Simulation summary

clean α-Al$_{2}$O$_{3}$(0001), surface Al atom (bonded to 3 O, and to N of the adsorbate; 0.3 Å above the adsorbate-free surface's top heavy atom) beside intact adsorbed NMe3, surface coverage 0.73 nm⁻² | r2SCAN on r2SCAN+rVV10 geometries | ground-state q$_{Bader}$(Al) 2.46 e | Q$_{Bader}$ of Al (final state, incl. core-hole charge) 2.94 e